{"formula": "PtSSe", "case": "ultrathin sheet, +2% biaxial strain in its plane", "xc": "PET-OMat-S (machine-learned potential)", "energy relative to the unstrained cell [meV/atom]": 8.398, "mean in-plane stress, positive in tension [N/m]": 1.667}
{"formula": "rhombohedral lithium platinum fluoride LiPtF6", "sg": "#148", "case": "+1.5% biaxial strain in the (0001) plane", "xc": "PET-OMat-S (machine-learned potential)", "energy relative to the unstrained cell [meV/atom]": 0.396, "mean in-plane stress, positive in tension [GPa]": 0.290}
{"formula": "SiO2", "sg": "P6222", "case": "+3% biaxial strain in the (0001) plane, other dimensions held", "xc": "DFT-PBEsol", "energy relative to the unstrained cell [meV/atom]": 21.23, "mean in-plane stress, positive in tension [GPa]": 8.003}
{"formula": "orthorhombic Mn-Fe-Ni compound MnFeNi2", "sg": "#65", "case": "-1.2% biaxial strain in the (100) plane", "xc": "PET-OMat-S (machine-learned potential)", "energy relative to the unstrained cell [meV/atom]": 2.764, "mean in-plane stress, positive in tension [GPa]": -3.277}
{"formula": "tetragonal Mn-Fe-Co-Ni compound MnFeCo3Ni3", "sg": "#99", "case": "+1% uniaxial strain along [110]", "xc": "PET-OMat-S (machine-learned potential)", "energy relative to the unstrained cell [meV/atom]": 0.734, "uniaxial stress, positive in tension [GPa]": 2.068}
{"formula": "luzonite AlGa3As4", "sg": "#215", "case": "+2.4% biaxial strain in the (001) plane", "xc": "PET-OMAD-S (machine-learned potential)", "energy relative to the unstrained cell [meV/atom]": 7.710, "mean in-plane stress, positive in tension [GPa]": 2.195}
{"formula": "SnSi3", "sg": "R3m", "case": "+1.5% biaxial strain in the (0001) plane, other dimensions held", "xc": "PET-OMAD-S (machine-learned potential)", "energy relative to the unstrained cell [meV/atom]": 5.443, "mean in-plane stress, positive in tension [GPa]": 2.378}
{"formula": "rhombohedral lead hafnium oxide PbHfO3", "sg": "#160", "case": "+1% biaxial strain in the (0001) plane", "xc": "PET-OMat-S (machine-learned potential)", "energy relative to the unstrained cell [meV/atom]": 2.489, "mean in-plane stress, positive in tension [GPa]": 2.688}
{"formula": "tetragonal Zr3GeO8", "sg": "#121", "case": "-1% uniaxial strain along [110]", "xc": "PET-MAD-S 1.6 (machine-learned potential)", "energy relative to the unstrained cell [meV/atom]": 0.987, "uniaxial stress, positive in tension [GPa]": -2.958}
{"formula": "Sc2InGaO6", "sg": "P-3m1", "case": "+3% uniaxial strain along [11-20]", "xc": "PET-MAD-S 1.6 (machine-learned potential)", "energy relative to the unstrained cell [meV/atom]": 1.665, "uniaxial stress, positive in tension [GPa]": 1.350}
{"formula": "monoclinic zirconium titanium oxide ZrTi3O8", "sg": "#12", "case": "-1% biaxial strain in the (001) plane", "xc": "PET-MAD-S 1.6 (machine-learned potential)", "energy relative to the unstrained cell [meV/atom]": 2.201, "mean in-plane stress, positive in tension [GPa]": -3.151}
{"formula": "CaCu5-type Pt5Nd", "case": "+2% uniaxial strain along [0001], other dimensions held", "xc": "SevenNet-l3i5 (machine-learned potential)", "energy relative to the unstrained cell [meV/atom]": 7.257, "uniaxial stress, positive in tension [GPa]": 5.982}